Simulation summary

Task: estimate the r²SCAN+rVV10 result for CdAsBr (P21/m).
Answer: electrons per atom (filled shells, Cd 4d) 10, band centre from the valence band top (filled shells, Cd 4d) -8.82 eV, electrons per atom (filled shells, As 4s) 1.8, band centre from the valence band top (filled shells, As 4s) -11.15 eV, electrons per atom (filled shells, As 4p) 3.7 and band centre from the valence band top (filled shells, As 4p) -3.29 eV

Q: What does r2SCAN meta-GGA give for orthorhombic Al₂TaSc (Pmmm)?
A: The Curie Weiss temperature is 197 K.

Q: What does r2SCAN meta-GGA give for Sc4Mo2Sn3C3 (C2/c)?
A: The nearest neighbours (Mo–C) is 2.10 Å, the nearest neighbours (Sc–C) is 2.28 Å, the nearest neighbours (Mo–Sn) is 3.00 Å and the nearest neighbours (Sn–Sn) is 3.01 Å.

Q: What does r²SCAN+U+rVV10 give for orthorhombic NiPt(NH₃)₄(C₂O₄)₂·4H₂O (I222)?
A: The electrons per atom (filled shells, N 2p) is 4.3, the band centre from the valence band top (filled shells, N 2p) is -6.07 eV, the electrons per atom (filled shells, H 1s) is 0.4, the band centre from the valence band top (filled shells, H 1s) is -7.35 eV, the electrons per atom (filled shells, Ni 3d) is 8.2 and the band centre from the valence band top (filled shells, Ni 3d) is -2.30 eV.

Task: estimate the r2SCAN meta-GGA result for tetragonal AuNi₆Mo (P4/mmm) (remark: metallic, and in good metals electrons carry most of the heat).
Answer: bulk over shear modulus 2.38, longitudinal sound speed 5.54 km/s, transverse sound speed 2.88 km/s, mean sound speed 3.22 km/s, Debye temperature 420 K and minimum lattice thermal conductivity 1.2 W/(m K)

Q: What does r2SCAN meta-GGA give for orthorhombic RuCoCr₂ (Immm)?
A: The shear modulus is 88.7 GPa, the Young's modulus is 225 GPa, the Poisson ratio is 0.27, the density is 8.53 g/cm³, the hydrostatic bulk modulus is 163 GPa and the universal anisotropy index is 0.74.

Q: What does r2SCAN meta-GGA give for rhombohedral SnSc₃K₃S₈ (R-3m)?
A: The distance to the next valence band is 0.00 eV.

Q: What does r2SCAN meta-GGA give for rhombohedral Co₄Fe₃ (R-3m)?
A: The electrons per atom (filled shells, Fe 3d) is 6.7, the band centre from the Fermi level (filled shells, Fe 3d) is -2.94 eV, the electrons per atom (filled shells, Co 3d) is 7.7 and the band centre from the Fermi level (filled shells, Co 3d) is -3.16 eV.